Formula  Case  Theory  Remark  Result
the second transition state in the aqueous oxidation of the Si-Si bond of SiH2-SiH2 in the ring SiH2(SiH2)5 (a cluster model of amorphous silicon) by H2O2  3 further explicit waters, etchant at 1 mol/L, multistep oxidation; at this point: Si-O forms, Si-Si breaks, O-O breaks and H transfer  B3LYP-D4/C-PCM  -  length of the Si–Si bond to the leaving group 2.448 Å; magnitude of the imaginary wavenumber 434 cm⁻¹
intermediate in the aqueous oxidation of the Si-Si bond of SiH(OH)2-SiH3 (a cluster model of silicon) by H2O2 with NH3  3 further explicit waters, etchant at 1 mol/L, its parts already together, multistep oxidation; at this point: adduct  B3LYP-D4/C-PCM  -  length of the Si–Si bond to the leaving group 2.381 Å
first intermediate in the aqueous cleavage of the Si-Si bond of Si(OH)3-SiH2PH2 (a cluster model of phosphorus-doped silicon) by HF2⁻  3 further explicit waters, etchant at 1 mol/L, associative path; at this point: adduct  B3LYP-D4/C-PCM  -  length of the Si–Si bond to the leaving group 2.356 Å; d(Si–F) of the new bond 1.786 Å; angle θ between the newly formed bond and the bond to the leaving group (LG) 86 degrees
first activated complex in the wet oxidation of the Si-Si bond of silicon cluster SiH$_{2}$(SiH$_{3}$)-SiH$_{3}$ by HO$_{2}$⁻ in aqueous solution  2 further explicit waters, etchant at 1 mol/L, multistep oxidation; at this point: Si-O forms  B3LYP-D4/C-PCM  the vibrations don't confirm a saddle  length of the Si–Si bond to the leaving group 2.337 Å; magnitude of the imaginary wavenumber 25 cm⁻¹
third intermediate in the aqueous cleavage of the Si-Si bond of SiF3-SiH2F (a cluster model of silicon) by F⁻  3 further explicit waters, etchant at 1 mol/L, associative path; at this point: with the bond broken and a new group on the center  B3LYP-D4/C-PCM  -  length of the Si–Si bond to the leaving group 6.070 Å; d(Si–O) of the new bond 1.698 Å; angle θ between the newly formed bond and the bond to the leaving group (LG) 7 degrees
intermediate in the aqueous cleavage of the Si-Si bond of SiH2(SiH3)-SiH3 (a cluster model of silicon) by F⁻  no further explicit waters, etchant at 1 mol/L, associative path; at this point: adduct  B3LYP-D4/C-PCM  -  length of the Si–Si bond to the leaving group 2.507 Å; d(Si–F) of the new bond 1.796 Å; angle θ between the newly formed bond and the bond to the leaving group (LG) 177 degrees
first activated complex in the wet oxidation of the Si-Si bond of silicon cluster Si(OH)$_{3}$-Si(SiH$_{3}$)$_{3}$ by H$_{2}$O$_{2}$ in aqueous solution  3 further explicit waters, etchant at 1 mol/L, multistep oxidation; at this point: Si-O forms and H transfer  B3LYP-D4/C-PCM  -  length of the Si–Si bond to the leaving group 2.356 Å; magnitude of the imaginary wavenumber 304 cm⁻¹; forming Si–O bond distance 1.973 Å; entering group–reaction centre–leaving group angle 88 degrees
transition state of the gas-phase addition MoO2(acac)2 + Si2H6 → MoO(SiH3O)(SiH3)(acac)2  singlet path; acac: acetylacetonate  ωB97X-D3(BJ)  -  interatomic distance of the Si–Si bond undergoing cleavage 2.46 Å; Mayer bond order of the breaking Si-Si bond 0.63; forming Mo–Si bond length 2.94 Å; MBO(Mo···Si) for the bond being formed 0.46; forming Si–O bond length 1.87 Å; MBO(Si···O) for the bond being formed 0.61